First-principles data

sulvanite-type Cu3VSe4(110) on top of orthorhombic perovskite KNbO3(010) by r2SCAN+rVV10 -> work of separation 0.66 J/m², interface dipole 1.47 eV
tetragonal AlInAs2(100) [zincblende (110)] on top of trigonal GeO2(10-11) by r2SCAN+rVV10 -> work of separation 1.18 J/m², interface dipole -0.39 eV
trigonal Tm2O2S(0001) on top of cubic GaN(111)A by r2SCAN+rVV10 -> work of separation 2.56 J/m², shortest distance across 1.91 Å, interface dipole 1.39 eV
tetragonal TaP(001) on top of orthorhombic MgGeN2(100) by r2SCAN+rVV10 (remark: this method failed a lab check: work of separation) -> work of separation 1.55 J/m²
Fm-3m Ir(111) on I-42d SiO2(100) by r2SCAN+rVV10 (remark: this method failed a lab check: work of separation) -> work of separation 0.91 J/m²
tetragonal NbAs(001) on top of D03 Fe3Si(100) by r2SCAN+rVV10 (remark: the work of separation and contact potential missed their lab checks) -> work of separation 2.83 J/m², contact potential 0.25 eV
orthorhombic RuP2(010) on top of benitoite-type BaTiSi3O9(11-20) by r2SCAN+rVV10 -> work of separation 0.76 J/m², interface dipole -0.13 eV
cubic Ge(111) on top of trigonal CaZn2As2(0001) by r2SCAN+rVV10 -> work of separation 1.20 J/m², interface dipole 0.17 eV
monoclinic Ni3Sn4(001) on top of cubic ZnGa2O4(100) by r2SCAN+rVV10 (remark: this method failed a lab check: work of separation) -> work of separation 1.10 J/m²
ζ-Fe2N-type W2C(010) on top of rhombohedral AlF3(01-12) by r2SCAN+rVV10 (remark: this method failed a lab check: work of separation) -> work of separation 1.07 J/m²
tetragonal AgYTe2(001) on top of trigonal GeO2(10-11) by r2SCAN+rVV10 -> work of separation 0.83 J/m², interface dipole -0.58 eV
P3121 GeO2(10-11) on I-42d SiO2(100) by r2SCAN+rVV10 -> work of separation 1.60 J/m², interface dipole -0.31 eV
tetragonal TaP(001) on top of tetragonal BaHfN2(001) by r2SCAN+rVV10 (remark: this method failed a lab check: work of separation) -> work of separation 0.70 J/m²
tetragonal Mo5Si3(100) on top of SiO2(001) [I-42d] by r2SCAN+rVV10 (remark: this method failed a lab check: work of separation) -> work of separation 1.13 J/m²
cubic Cu3NbS4(110) on top of α-CaF2(110) by r2SCAN+rVV10 -> work of separation 0.35 J/m²
film of Pt(111) on Si3N4(10−10) (α-silicon nitride type) by r2SCAN+rVV10 (remark: this method failed its lab check) -> work of separation 2.09 J/m², work of adhesion (at most twice the metal's surface energy) 2.09 J/m², contact angle 90 degrees
sulvanite-type Cu3VSe4(110) on top of cubic InSb(110) by r2SCAN+rVV10 -> work of separation 0.45 J/m²
cubic MgAu(110) on top of rhombohedral B(10-11) by r2SCAN+rVV10 (remark: this method failed a lab check: work of separation) -> work of separation 2.55 J/m²
benitoite-type BaTiSi3O9(11-20) on top of cubic ZnAl2O4(111) by r2SCAN+rVV10 -> work of separation 1.13 J/m², interface dipole -1.37 eV
orthorhombic Cu3Sn(001) on top of tetragonal NbAs(001) by r2SCAN+rVV10 (remark: the work of separation and contact potential missed their lab checks) -> work of separation 1.32 J/m², contact potential 0.10 eV
film of Pd(001) on ζ-Fe2N-type Mo2C(101) by r2SCAN+rVV10 -> work of separation 3.88 J/m², work of adhesion (at most twice the metal's surface energy) 3.88 J/m², contact angle 32 degrees
SiO2(001) [P43212] on top of hexagonal GaN(11-20) by r2SCAN+rVV10 -> work of separation 1.97 J/m², interface dipole 0.85 eV
tetragonal NbRu(101) on top of cubic BAs(100) by r2SCAN+rVV10 (remark: this method failed a lab check: work of separation) -> work of separation 3.16 J/m²
hexagonal CuS(0001) on top of hexagonal Al5C3N(0001) by r2SCAN+rVV10 (remark: this method failed a lab check: work of separation) -> work of separation 0.75 J/m²